At the PET-OMat-S (machine-learned potential) level, SrPt3B (P4mm) (remark: without LO-TO splitting) shows a highest Γ-point phonon frequency of 548 1/cm.
At the PET-OMat-S (machine-learned potential) level, Ni4InSn2Sb (Pmm2) (remark: without LO-TO splitting) shows a highest Γ-point phonon frequency of 218 1/cm.
According to DFT (PBEsol), tetragonal Sr2NiO3F (P4/nmm, no. 129) (remark: without LO-TO splitting) has a highest Γ-point phonon frequency of 559 1/cm.
At the DFT (PBEsol) level, orthorhombic Ru2PtAl3 (Cmmm, no. 65) (remark: without LO-TO splitting) shows a highest Γ-point phonon frequency of 353 1/cm.